* α-cristobalite SiO2(101) surface with 4.9 single silanol groups per nm², band of the antisymmetric C-H stretch of CH3 bonded to Si (6 modes per cell) at the reacting site before the step O-SiMe3* + Al2Me6 → O-Al2Me5* + SiMe4 (earlier: SiMe3(NMe2) binds at O-H and loses NMe2 as HNMe2), 1.6 nm² cell: rev-vdW-DF2 (remark: such values missed their lab check in r2SCAN+rVV10) mean harmonic wavenumber weighted by IR intensity 3010 cm⁻¹
* monoclinic ZrO2, point defect Ga(Zr), net spin 2 μB at charge +1 and 1 μB at charge 0, in a metastable form at charge +1: DD-r2SCAN (remark: the same atoms are lower as another defect; the host also self-traps holes; from an extrapolated curve; such barriers missed their lab check, and real ones can be far lower) classical thermal barrier for hole capture from the 1D configuration-coordinate model, starting charge state 0 0.01 eV, Marcus activation energy for hole capture by the defect in charge state 0 0.03 eV
* monoclinic HfO2 (P21/c), Ba on Hf's site next to interstitial Cu, charge +1, spin 1, about C1 symmetry, nucleus: Hf with 7 O at 2.03 to 2.37 Å, 3.35 Å from the atom with the most spin: HSE06 hybrid DFT (remark: hardly checked against measurements for such a metal; the isotropic part lacks core polarization) isotropic component of the ¹⁷⁷Hf hyperfine tensor -11.7 MHz, ¹⁷⁷Hf dipolar HFC A_dip (A∥ = A_iso + 2A_dip) 0.30 MHz
* WS2 (P63/mmc), 2H polytype, in tension along [10-10], other stresses relaxed: r2SCAN+rVV10 E_strain at tensile strain ε = 30% 658.4 meV per atom
* reaction Ru(cod)(CO)3* → Ru(cyclo[CCH2CH2CHCHCH2CH2CH])(CO)3* + H* on Ru(0001), cod: 1,5-cyclooctadiene: harmonic transition-state theory on optB88-vdW//rev-vdW-DF2 (remark: the same calculation in rev-vdW-DF2 missed its lab check on barriers; a ligand is bound by another atom than usual; an adsorbate's ring lies on the surface, and has nearly left its metal) log10 of the reverse rate constant in s⁻¹ at 300 °C, per site at unit coverages 5.0
* outward diffusion of O at the Co/Si-terminated CoSi2(110) surface, the most weakly bound atom of an adsorbed layer of 4.9 O atoms/nm² (4 per cell), with the others left on the surface, from its most stable site 2.15 to 4.3 Å deep to that up to 2.15 Å deep: r2SCAN+rVV10 on rescaled rev-vdW-DF2 geometries (remark: not checked against measurements; not the effective barrier, as the route passes a lower minimum that would trap the atom) energy of the saddle point relative to the starting site, without zero-point energy 0.67 eV
* 4H-SiC, Cl(C)–B(C) complex, 4H polytype, charge -1, spin 1/2, on the hexagonal site of C and the quasi-cubic site of C, about C1 symmetry, nucleus: C with 4 Si at 1.83 to 1.90 Å, 1.83 Å from the atom with the most spin: HSE06 hybrid DFT smallest-magnitude principal value of the ¹³C hyperfine tensor 22.2 MHz, principal ¹³C hyperfine coupling constant of intermediate magnitude 22.5 MHz, principal ¹³C hyperfine coupling constant of largest magnitude 29.8 MHz, core-polarization contribution to the ¹³C isotropic hyperfine coupling constant -0.90 MHz
* Ni60Al15N25 in the amorphous state, melt-quenched, begun with parallel moments: DFT (PBEsol) (remark: some light atoms bonded to each other; a learned potential made the glass) typical d_NN(Al–Al) 2.98 Å, Al-to-closest-N separation (typ.) 1.90 Å, Al-to-closest-Ni separation (typ.) 2.40 Å, typical d_NN(N–N) 2.91 Å, N-to-closest-Ni separation (typ.) 1.83 Å, typical d_NN(Ni–Ni) 2.41 Å
* the aqueous equilibrium [Co(C5H7O2)(H2O)4]²⁺ ⇌ [Co(C5H7O2)(OH)(H2O)3]⁺ + H⁺, ligand, in any protonation state: acetylacetonate: PBE0-D3(BJ)/SMD//B3LYP-D4 with 12 explicit outer waters (remark: the same calculation in ωB97M-V/SMD missed its lab check; the method's mean absolute error on like measurements is 2.2 log units) −log K_a at 25 °C 6.1
* wurtzite AlN (P63mc), Ag on Al's site, charge +1, spin 3/2, about C3v symmetry, nucleus: Al with 4 N at 1.88 to 1.89 Å, 3.14 Å from the atom with the most spin, mean of 3 alike: r2SCAN on HSE06 geometries (remark: the isotropic part lacks core polarization) ²⁷Al Fermi contact coupling A_iso -4.21 MHz, ²⁷Al anisotropic hyperfine constant b (A∥ = a + 2b) 0.39 MHz
* gallium zinc oxide (amorphous, 2 Ga per 1 Zn), O atom (bonded to 2 Ga and 1 Zn; 2.56 Å from the defect) at an O vacancy (charge +2; the missing O was bonded to 2 Ga and 1 Zn; nearest metals Zn at 1.7 Å, Ga at 2.2 Å, Ga at 2.6 Å, Ga at 3.1 Å and Zn at 3.1 Å): LAK on r2SCAN geometries (remark: such values missed their lab check; a learned potential made the glass; includes a lasting rearrangement of the glass) oxygen-17 quadrupolar coupling C_Q 5.44 MHz
* transition state of the gas-phase silylation Ni(Me-amd)2 + SiH4 → Ni(Me-amd)(SiH3) + HMe-amd, triplet path; HMe-amd: N,N'-dimethylacetamidine, Me-amd: N,N'-dimethylacetamidinate: ωB97X-D3(BJ) imaginary frequency magnitude 1289 cm⁻¹, Ni···H separation in the additional bonding contact between the reactants 1.77 Å, Mayer bond order for the additional inter-reactant Ni-H bond 0.23, Σq_Hirshfeld (atoms of reactant 1) 0.08 e, fragment spin population of reactant 1 1.88
* rutile TiO2, point defect Ir(Ti), net spin 1 μB at charge 0 and 0 μB at charge -1: r2SCAN meta-GGA (remark: depends on the cell's size; such values missed their lab check) relaxation energy in charge state 0, from the equilibrium geometry of charge state -1 0.53 eV, S (q = 0, from the q = -1 geometry) 9.6, effective phonon energy ħΩ in charge state 0, along the 0/-1 configuration coordinate 40 meV, relaxation energy in charge state -1, from the equilibrium geometry of charge state 0 0.52 eV, S (q = -1, from the q = 0 geometry) 9.3, effective phonon energy ħΩ in charge state -1, along the 0/-1 configuration coordinate 40 meV
* solid W(C5H8N2)(CO)5 (C5H8N2 has SMILES Cn1[c-][n+](C)cc1), molecular crystal, space group Cc, 4 formula units per primitive cell, hypothetical packing copied from the Cr analogue: PBE0-D4//rev-vdW-DF2 (remark: the same calculation in rev-vdW-DF2 missed its lab check on differences between like compounds; melting and decomposition are ignored; this method overstates metal-organics' vapor pressures, on average over tenfold) log10 of the vapor pressure in Pa at 25 °C -0.7, log10 of the vapor pressure in Pa at 50 °C 0.8, log10 of the vapor pressure in Pa at 100 °C 3.0, log10 of the vapor pressure in Pa at 150 °C 4.7, temperature giving 1 Torr saturation vapor pressure over the solid 351 K
* indium zinc oxide (amorphous, 1 In per 2 Zn), O atom (bonded to 4 Zn; 2.64 Å from the defect) at an O vacancy with one H 2.5 Å away (charge -1; as H on metal; the missing O was bonded to 1 In and 3 Zn; the metals nearest to the vacant site are In at 1.6 Å, Zn at 1.8 Å, Zn at 1.8 Å, Zn at 2.1 Å and In at 3.4 Å): LAK on r2SCAN geometries (remark: such values missed their lab check; a learned potential made the glass; it may ionize in a larger cell; metals trap two of the electrons, and in HSE06 such forms are almost never as stable as charge +1) oxygen-17 quadrupolar coupling C_Q -1.80 MHz
* atomic H on N(CH3)2-precovered Mo(321) (3.6 N(CH3)2/nm²), 1.11 nm² cell: optB88-vdW//rev-vdW-DF2 (remark: the same calculation in rev-vdW-DF2 missed its lab check on clean surfaces) H2(g)-referenced formation energy -0.81 eV, adsorption energy relative to that on the clean surface (positive = destabilized) -0.05 eV
* amorphous mixed oxide of indium, gallium and zinc in the atomic proportions 3:1:1, O atom (bonded to 3 In and 1 Ga; 2.61 Å from the defect) at interstitial H (charge -1; as a hydroxyl; nearest metals Zn at 2.3 Å, In at 2.4 Å, In at 2.5 Å, In at 3.0 Å and In at 3.2 Å): r2SCAN meta-GGA (remark: not checked against measurements; a learned potential made the glass; it may ionize in a larger cell; metals trap two of the electrons, and in HSE06 such forms are almost never as stable as charge +1; without the cell's charged background, about 0.2 eV higher per unit of positive charge; with the core hole its sign may differ) initial-state O 1s core-level binding energy shift relative to the O average in the defect-free film -0.38 eV, initial-state O 1s core-level binding energy shift relative to the same atom in the defect-free structure -0.19 eV
* adsorbate-free InN(11-20), reaction N2H4(g) → NH2* + NH2* (dissociative adsorption; NH2 goes to the N atom and NH2 to the In atom) at two bonded surface atoms (bare In and bare N), 1.40 nm² cell: r2SCAN+rVV10 zero-point energy correction to the activation energy from the adsorbed state -0.07 eV, zero-point vibrational energy (ZPVE) correction to the TS energy, relative to the separated reactants -0.02 eV, ZPE correction to the adsorption energy of the unreacted adsorbed state 0.05 eV, zero-point energy correction to the reaction energy from the separated reactants to the product 0.01 eV
* Ir(111) (clean), band of the Ir-H stretch of IrH bonded to 9 Ir (one mode per cell) at the reacting site after the step H2O → OH* + H* (H2O dissociates at a bond to H), 1.0 nm² cell: DFT (PBEsol) (remark: not checked against measurements; the product may have lower forms) IR intensity per cell with the field normal to the surface 2.6 km/mol
* BAs (F-43m), in uniaxial strain normal to (110), lateral lattice held: HSE06 on r2SCAN geometries (remark: not checked against measurements) uniaxial-strain theoretical strength σ_th (estimated at the strain of the r²SCAN stress peak) 36.7 GPa
* β-Ga2O3 (C2/m), V(O)–Ca(Ga) complex, charge +2, spin 1/2, on the Ga site with 4 O at a mean 1.84 Å and the O site with 3 Ga at a mean 1.91 Å, about C1 symmetry, nucleus: Ga with 4 O at 1.82 to 1.85 Å, 3.33 Å from the atom with the most spin: HSE06 hybrid DFT (remark: the isotropic part lacks core polarization) ⁶⁹Ga principal hyperfine coupling constant (smallest in magnitude) -13.1 MHz, intermediate-magnitude principal value of the ⁶⁹Ga hyperfine tensor -14.4 MHz, largest-magnitude principal value of the ⁶⁹Ga hyperfine tensor -14.5 MHz
* third transition state in the aqueous cleavage of the Ge-Si bond of GeH2(OH)-SiH3 (a cluster model of SiGe) by F⁻ with NH4⁺, 3 further explicit waters, etchant at 1 mol/L, its parts already together, associative path; at this point: H transfer: ωB97M-V/SMD//B3LYP-D4 net atomic charge of the germanium centre from intrinsic atomic orbitals 1.21 e, net atomic charge of the leaving Si from IAO population analysis -0.07 e
* single V atom on S-deficient freestanding monolayer 1T-PtS2, one S atom removed from the top surface: RPBE on r2SCAN+rVV10 geometries (remark: the same calculation in r2SCAN+rVV10 missed its lab check; a lower state that displaces an atom of the sheet isn't counted) depth of the deepest binding site below the free-atom energy (positive if bound) 3.94 eV
* CuAu-ordered Ga0.5Al0.5As, point defect Pd(Ga), an ordered alloy: r2SCAN meta-GGA (remark: the spin is unsure) number of unpaired electrons in the -2 charge state 1, Pd local moment for q = -2 (PAW sphere) 0.37 Bohr magnetons